First-principles data

With HSE12s, we obtain for rhombohedral TaSn2S6 (R-3, no. 148) (+0.75% shear strain between [11-20] and [0001]) an electronic density of states near the Fermi level (within about 0.2 eV) of 0.193 states/eV per atom.

Calculations on tetragonal InGeTe2 (P4/mmm, no. 123) with HSE yield an electronic density of states near the Fermi level (within about 0.2 eV) of 0.383 states/eV per atom and a mean carrier speed at the Fermi energy of 6.637 10⁵ m/s.

With GGA-PBEsol, we obtain for monoclinic ordered NiSi0.25Ge0.75 (Pm, no. 6) (+3% biaxial strain in the (010) plane, other dimensions held) an electronic density of states near the Fermi level (within about 0.2 eV) of 0.306 states/eV per atom and a mean in-plane stress (negative in compression) of 9.030 GPa.

Calculations on tetragonal Au3Mg (I4/mmm, no. 139) (+2% uniaxial strain along [001]) with r²SCAN yield an electronic density of states near the Fermi level (within about 0.2 eV) of 0.285 states/eV per atom, a mean carrier speed at the Fermi energy of 11.99 10⁵ m/s, an E(ε) − E(0) of 1.149 meV per atom and a uniaxial stress (tension positive) of 1.143 GPa.

Calculations on rhombohedral Ba2TiBiSe6 (R-3, no. 148) (on the lattice of Sr2TiBiSe6) with GGA-PBEsol (remark: doubtful: the average over energy may be far from the value at the Fermi level itself, and can even change the other way) yield an electronic density of states near the Fermi level (within about 0.2 eV) of 0.541 states/eV per atom.

Calculations on tetragonal InBi (P4/nmm, no. 129) (-3.6% biaxial strain in the (100) plane) with sX-LDA yield an electronic density of states near the Fermi level (within about 0.2 eV) of 0.205 states/eV per atom.

Calculations on orthorhombic VCr2AlB4 (Pmmm, no. 47) with HSE yield an electronic density of states near the Fermi level (within about 0.2 eV) of 0.240 states/eV per atom, a G_Hill of 221.3 GPa, a VRH Young's modulus of 522.6 GPa, a Hill-averaged Poisson ratio of 0.181, an isotropic aggregate VP of 10.20 km s⁻¹ and a vt (polycrystal) of 6.369 km s⁻¹.

Calculations on Mn4Pt5 (I4/mmm) with GGA-PBEsol (remark: not the ground state) yield an electronic density of states near the Fermi level (within about 0.2 eV) of 0.831 states/eV per atom, a spin polarisation of the electronic states near the Fermi level of 19.28 % and a maximum atom-resolved spin moment of 3.663 Bohr magnetons.

Calculations on rhombohedral Pt2Ge3Se5 (R-3m, no. 166) (at 12 GPa) with v2-sregTM (remark: doubtful) yield an electronic density of states near the Fermi level (within about 0.2 eV) of 0.387 states/eV per atom.

With MS-B86bl, we obtain for Ba2Si3Ge (Imm2) an electronic density of states near the Fermi level (within about 0.2 eV) of 0.534 states/eV per atom.

With r2SCAN+rVV10, we obtain for orthorhombic Y4CdAuZn2 (Pmm2, no. 25) an electronic density of states near the Fermi level (within about 0.2 eV) of 0.719 states/eV per atom.

Calculations on LaSc2ZnN (P4/mmm) with LDA+U+SOC yield an electronic density of states near the Fermi level (within about 0.2 eV) of 0.867 states/eV per atom.